second transition state (TS2) in the mechanism by which NH3 cleaves the W–O bond of WO2(OH)-OWO2OH (a cluster representing WO3) in water, 3 further explicit waters, etchant at 1 mol/L, a path on which the metal first binds the new group; at this point: W-O breaks; B3LYP-D4/C-PCM; r(W–O_leaving): 2.925 Å; absolute value of the imaginary frequency: 57 1/cm
W(OH)Cl5 + H2O → W(OH)2Cl4 + HCl (gas-phase protonolysis); ωB97X-D3(BJ); W-O distance (new bond, first product): 1.84 Å; Mayer bond order between the newly bonded W and O atoms in the first product: 1.32; Hirshfeld stockholder charge on the first product's tungsten atom: 0.69 e; H–Cl internuclear separation for the new bond in the second-listed product: 1.28 Å; BO_Mayer(H–Cl) of the new bond in product 2: 0.99